Compound & Space group & Case & Method & Result \\
\hline
wurtzite aluminum nitride & No. 186 & Ta substituting for Al (Ta$_\text{Al}$), charge 0, spin 1, about C3v symmetry, nucleus: N with 3 Al at 1.86 to 1.89 Å and 1 Ta at 2.04 Å, 2.04 Å from the atom with the most spin, mean of 3 alike & hybrid DFT (HSE06) & isotropic ¹⁴N hfcc -1.35 MHz; ¹⁴N anisotropic hyperfine constant b (A∥ = a + 2b) 1.31 MHz; ¹⁴N NQCC 0.53 MHz; η 0.71; spin density integrated over the atom's Voronoi cell 0.084 electrons; s-projected spin magnetization within the atom's PAW sphere -0.001 electrons \\
boron nitride & No. 216 & C–S complex (C$_\text{N}$–S$_\text{N}$), charge +1, spin 1/2, about Cs symmetry, nucleus: N with 4 B at 1.53 to 1.59 Å, 2.57 Å from the atom with the most spin, mean of 2 alike & hybrid DFT (HSE06) & isotropic ¹⁴N hfcc 3.27 MHz; ¹⁴N anisotropic hyperfine constant b (A∥ = a + 2b) 1.65 MHz; spin density integrated over the atom's Voronoi cell 0.025 electrons; s-projected spin magnetization within the atom's PAW sphere 0.001 electrons; net p-electron spin within the atom's projector augmented-wave sphere 0.020 electrons \\
beta-silicon nitride & - & Ge–Mg complex (Ge$_\text{Si}$–Mg$_\text{Si}$), charge -1, spin 1/2, about Cs symmetry, nucleus: N with 3 Si at 1.74 to 1.77 Å, 2.85 Å from the atom with the most spin, mean of 2 alike & DD-PBE0 on HSE06 geometries & isotropic ¹⁴N hfcc 5.74 MHz; ¹⁴N anisotropic hyperfine constant b (A∥ = a + 2b) 4.38 MHz; ¹⁴N NQCC -1.58 MHz; spin density integrated over the atom's Voronoi cell 0.075 electrons \\